Simulation summary

| Compound | Space group | Case | Functional | Result |
|---|---|---|---|---|
| trigonal Pt₃Sn₂Se₆ | #156 | - | HSE06 with spin-orbit coupling | HSE06 spin splitting at the conduction band minimum 27 meV; bandgap calculated using HSE06 with SOC 0.94 eV; VBM spin splitting (HSE06) 58 meV; Eg^dir − Eg (HSE06+SOC) 0.00 eV; valley splitting at the valence band maximum (HSE06) 58 meV |
| triclinic RbSb(CO₃)F₂ | #1 | - | DFT-r2SCAN | net magnetic moment μ 0.00 μB per atom |
| monoclinic Hg₃BrF₅ | #8 | - | HISS | calculated electronic band gap at the HISS level 2.38 eV; calculated HISS minimum direct gap minus fundamental gap 0.00 eV |
| matlockite-type BaClF | #129 | - | DFT-HSE06 | calculated direct band gap 6.81 eV |
| triclinic Th₂PaPt₄ | #2 | - | DFT-r2SCAN | net magnetic moment μ 0.00 μB per atom |
| orthorhombic TlPbI₃ | #63 | - | DFT-r2SCAN | ε∞ 6.15 |
| rhombohedral Y₂PBr₂ | #166 | - | r2SCAN+rVV10 | volume 26.9 Å³ per atom |
| RaAcAu3Pb | P3m1 | - | linear response in PBEsol | electron-phonon coupling parameter λel-ph 0.44 |
| cubic RbMgH₃ | #221 | - | G₀W₀@r2SCAN | calculated minimum direct gap minus fundamental gap from G0W0, excluding exciton binding 2.09 eV |
| cubic PdAs | #225 | wavelength: 532, thickness: 10 | DFT-PBEsol | CIELAB b* 17; chroma 17; flat-surface absorptance averaged over the solar spectrum 17 %; luminous transmittance in daylight (10 nm film) 39 %; width of the photon-energy interval showing hyperbolic behaviour 0.00 eV; 532 nm reflectivity contrast between light polarizations 0 points |
| orthorhombic Sr₂SnSe₄ | #40 | temperature: 300 | r2SCAN+rVV10 | max. principal κL (300 K, BTE, r2SCAN) 0.56 W/mK; lowest directional κL at 300 K (r2SCAN, phonon BTE) 0.50 W/mK; ratio of maximum to minimum directional lattice thermal conductivity at 300 K from the Boltzmann transport equation with the r2SCAN functional 1.12; isotropic average of the lattice thermal conductivity tensor at 300 K without isotopic disorder (phonon Boltzmann equation, r2SCAN meta-GGA) 0.54 W/mK; average frequency-normalised phonon broadening at 300 K from r2SCAN including dispersion interactions 4.3 %; relative coherence contribution to the lattice thermal conductivity at 300 K (dispersion-corrected r2SCAN) 30 % |
| tetragonal AlSnF₅ | #75 | - | DFT-r2SCAN | ΔHf -3.20 eV per atom |